Simulation summary

1. Hg$_{3}$ZnS$_{4}$ (space group P-43m), lithium at the mercury position: HSE06 transition level (+/−) above E$_{v}$ 0.21 eV, transition level (+/−) below E$_{c}$ 0.83 eV
2. Ba$_{2}$InO$_{3}$F (space group P4/nmm), potassium at the barium position, site 2c at 0.25 0.25 0.38: r2SCAN with HSE06 band edges (remark: further charges may be stable) acceptor level (0/−) above E$_{v}$ 0.44 eV, acceptor level (0/−) below E$_{c}$ 3.18 eV
3. BN (space group F-43m), Si on N's site: DD-RSH-CAM acceptor level (0/−) above E$_{v}$ 3.32 eV, acceptor level (0/−) below E$_{c}$ 3.24 eV
4. 4H-carborundum, beryllium at the silicon position neighboring gallium at the silicon position: r²SCAN (remark: Be_Si–Ga_Si(+1) may not be converged; at or just beyond a band edge in HSE06) donor level (+/0) above E$_{v}$ -0.04 eV
5. SrIn$_{2}$P$_{2}$ (space group P6$_{3}$/mmc), germanium at the phosphorus position: r2SCAN+rVV10 with HSE06 band edges acceptor level (0/−) above E$_{v}$ 0.01 eV, acceptor level (0/−) below E$_{c}$ 1.01 eV
6. Zn$_{2}$TeSe (space group I-42d), aluminum at the zinc position: HSE06 donor level (+/0) above E$_{v}$ 2.27 eV, donor level (+/0) below E$_{c}$ 0.02 eV
7. F6Rb2Th (space group #189), Rb self-interstitial (Rb(i)): r2SCAN with HSE06 band edges (remark: further charges may be stable) donor level (+/0) above E$_{v}$ 7.13 eV, donor level (+/0) below E$_{c}$ 1.60 eV
8. CaGa$_{2}$Se$_{4}$ (calcium selenogallate) (space group I422), nitrogen at the selenium position: r2SCAN+rVV10 with HSE06 band edges acceptor level (0/−) above E$_{v}$ 0.66 eV, acceptor level (0/−) below E$_{c}$ 1.97 eV
9. Sr2Zr3O8 (space group C2/m), interstitial H: DD-RSH-CAM transition level (+/−) above E$_{v}$ 5.49 eV, transition level (+/−) below E$_{c}$ 1.71 eV
10. V$_{2}$O$_{5}$ (divanadium pentoxide) (space group C2/m), oxygen self-interstitial: HSE06 transition level (4+/2+) above E$_{v}$ 0.91 eV, transition level (4+/2+) below E$_{c}$ 2.23 eV, transition level (2+/0) above E$_{v}$ 1.95 eV, transition level (2+/0) below E$_{c}$ 1.19 eV, transition level (0/2−) above E$_{v}$ 2.97 eV, transition level (0/2−) below E$_{c}$ 0.17 eV
11. BaB$_{2}$Se$_{4}$ (space group Cccm), bromine at the selenium position, site 8l at 0.25 0.89 0: r2SCAN+rVV10 with HSE06 band edges donor level (+/0) above E$_{v}$ 1.99 eV, donor level (+/0) below E$_{c}$ 0.55 eV
12. KCu4AsS4 (space group P21), Mg on Cu's site, site 2a at 0.42 0.12 0.87: DD-RSH-CAM (remark: further charges may be stable) transition level (+/−) above E$_{v}$ 1.96 eV, transition level (+/−) below E$_{c}$ 0.83 eV